First-principles data

formula, symmetry, theory, effective mass of electrons [mₑ]
ordered Cs0.5Rb0.5PF4, C2, DFT (r2SCAN), 1.39